{"formula": "polar Pca2_1 ZrO2(111) slab between the (0001) faces of two ruthenium electrodes shorted together", "case": "6 cation planes thick, hcp Ru strained to fit the film, abrupt single-domain model, polarization counted from cubic fluorite, polarized from bottom to top, with one O vacancy just under cation plane 3 from the bottom (by its place in the cubic fluorite), on a site that is fourfold in the bulk, one per 46 Å², neutral cell", "xc": "r2SCAN+rVV10", "remark": "not checked against measurements", "d(vacancy–nearest Zr) after relaxation [Å]": 2.14, "d(vacancy–nearest O) after relaxation [Å]": 2.42}
{"formula": "ferroelectric Pca2_1 Hf0.5Zr0.5O2(001) film sandwiched between Ti-terminated TiB2(0001) electrodes under short-circuit conditions", "case": "8 cation planes thick, ordered alloy, AlB2-type TiB2 strained to fit the film, abrupt single-domain model, polarization counted from cubic fluorite, polarized from bottom to top, with one O moved from the film's outermost layer into the electrode at the bottom interface, one per 79 Å², neutral cell", "xc": "r2SCAN+rVV10", "remark": "not checked against measurements", "d(vacancy–nearest Zr) after relaxation [Å]": 2.08, "d(vacancy–nearest Ti) after relaxation [Å]": 2.11, "d(vacancy–nearest O) after relaxation [Å]": 2.62, "d(vacancy–nearest B) after relaxation [Å]": 2.68, "distance from the moved O to the nearest Ti after relaxation [Å]": 1.91, "distance from the moved O to the nearest B after relaxation [Å]": 1.43}
{"formula": "polar Pca2_1 Hf0.5Zr0.5O2(001) slab between the (0001) faces of two titanium electrodes shorted together", "case": "8 cation planes thick, ordered alloy, hcp Ti strained to fit the film, abrupt single-domain model, polarization counted from cubic fluorite, polarized from bottom to top, with one O moved from the film's outermost layer into the electrode at the bottom interface, one per 79 Å², neutral cell", "xc": "r2SCAN+rVV10", "remark": "not checked against measurements; the film became distorted at an interface", "d(vacancy–nearest Zr) after relaxation [Å]": 2.00, "d(vacancy–nearest O) after relaxation [Å]": 2.41, "d(vacancy–nearest Hf) after relaxation [Å]": 2.21, "distance from the moved O to the nearest Ti after relaxation [Å]": 2.06}
{"formula": "Pca2_1 Hf0.5Zr0.5O2(111) ferroelectric capacitor with Ir(111) electrodes under short-circuit boundary conditions", "case": "6 cation planes thick, ordered alloy, fcc Ir strained to fit the film, abrupt single-domain model, polarization counted from cubic fluorite, polarized from bottom to top, with one O vacancy just above cation plane 5 from the bottom (by its place in the cubic fluorite), on a site that is fourfold in the bulk, one per 45 Å², neutral cell", "xc": "r2SCAN+rVV10", "remark": "not checked against measurements", "d(vacancy–nearest Zr) after relaxation [Å]": 2.39, "d(vacancy–nearest O) after relaxation [Å]": 2.24, "d(vacancy–nearest Hf) after relaxation [Å]": 2.29}